First-principles data

| Crystal | Space group | Case | Method | Remark | ΔE_sub [eV] |
|---|---|---|---|---|---|
| ordered Si0.5Ge0.25Sn0.25 | P-4m2, #115 | bismuth substitutional on tin (Bi(Sn)), under +0.75% of biaxial strain in the (001) plane, 1 in 8 | MACE-MPA-0 (machine-learned potential) | - | 0.7 |
| HfSnS4 | Imma, #74 | bromine substitutional on sulfur (Br(S)) (next to 2 Hf and 1 Sn), 1 in 16 | DFT (PBE) | - | -0.7 |
| D019 Ti3Ga | - | aluminum substitutional on gallium (Al(Ga)), 1 in 6 | DFT (PBEsol) | - | 0.3 |
| Zr2TaC2N | I4/mmm | W substituting for Zr, 1 in 10 | PET-OMat-S (machine-learned potential) | - | 2.2 |
| SrCuSb | P6_3/mmc, #194 | selenium substitutional on antimony (Se(Sb)), 1 in 8 | r2SCAN meta-GGA | doubtful | -0.1 |
| rock salt TiN | Fm-3m, #225 | sulfur substitutional on nitrogen (S(N)), 1 in 16 | DFT (PBE) | doubtful | 2.8 |
| 1T-TiSe2 | P-3m1 | Zr substituting for Ti, 1 in 9 | r2SCAN+D3(BJ) | - | -0.6 |
| RhCo | R-3m, #166 | nickel substitutional on cobalt (Ni(Co)), 1 in 16 | DFT (PBEsol) | - | -0.1 |
| VCo4Ni3Si4 | Pm, #6 | aluminum substitutional on nickel (Al(Ni)) (site 2 of 3), 1 in 6 | r2SCAN meta-GGA | doubtful: it includes the strain energy of another functional's geometry | 0.5 |
| In4TeSe2S | P3m1 | Sb substituting for Se (site 2 of 2), 1 in 8 | PET-OMat-S+D3(BJ) (machine-learned potential) | - | 1.6 |
| SnSi5C6 | P31m, #157 | germanium substitutional on silicon (Ge(Si)) (site 2 of 2), 1 in 15 | r2SCAN meta-GGA | - | 1.2 |
| ordered Ta0.5Nb0.5Cr2 | F-43m, #216 | manganese substitutional on tantalum (Mn(Ta)), 1 in 4 | DFT (PBEsol) | - | 1.0 |
| Cu3Se2 | Cm, #8 | indium substitutional on copper (In(Cu)) (7-fold site), 1 in 18 | DFT (PBEsol) | - | 0.0 |
| MnO2 | P42nm | N substituting for O, 1 in 24 | DFT (PBE) | - | 3.4 |
| Au3CuNi2Sn2 | Amm2, #38 | silver substitutional on copper (Ag(Cu)), 1 in 4 | DFT (PBE) | doubtful: it includes the strain energy of another functional's geometry | 0.4 |
| Ge2SiN4 | I-42d, #122 | gallium substitutional on germanium (Ga(Ge)), 1 in 8 | DFT-LDA | doubtful: it includes the strain energy of another functional's geometry | 0.9 |